Computed values

Calculations on one sulfur atom captured by a single vacancy in elemental tantalum (Ta) (space group Im-3m) (vacancies in thermal equilibrium, S2 partial pressure of 1 bar, neglecting compound formation) with PBEsol on rescaled r²SCAN geometries (remark: not checked against measurements; beyond the dilute limit, so only a formal value) yield a log10 of the sulfur solubility (atoms per host atom) at 100 °C of 5.3, a log10 of the sulfur solubility (atoms per host atom) at 400 °C of 1.3 and a log10 of the sulfur solubility (atoms per host atom) at 800 °C of -0.5.